{"compound": "clean (211)-oriented tungsten surface", "system": "recoil ejection of W from the surface, kick along the outward normal to the W atom, which has 8 W-W bonds to the surface and is outermost, 0.98 nm² cell at 0 K, one trajectory after a recoil of 10.59 eV", "method": "r2SCAN molecular dynamics", "instantaneous restoring force experienced by W at time 16.35 fs [eV/Å]": 4.86, "instantaneous restoring force experienced by W at time 35.12 fs [eV/Å]": 4.35, "instantaneous restoring force experienced by W at time 53.43 fs [eV/Å]": 3.32, "instantaneous restoring force experienced by W at time 79.5 fs [eV/Å]": 2.58, "instantaneous restoring force experienced by W at time 111.63 fs [eV/Å]": 1.84, "instantaneous restoring force experienced by W at time 147.63 fs [eV/Å]": 1.26}